DFT results

Crystal, Space group, Case, Functional, DOS within ~0.4 eV of EF [states/eV per atom]
Sn4Si3Ge5, "Cm, #8", "gallium atom occupying a tin lattice site (site 2 of 4), dopant: Ga, 12.5%", LAK, 0.124
AlRu6Ti5, "Immm, #71", "neutral ruthenium vacancy (next to 1 Al and 7 Ti), 24 atoms/cell", r2SCAN+SOC, 0.457